DFT results

Formula  Symmetry  Method  Volume [Å³ per atom]
magnesium tin nitride  R3m  SCAN  14.0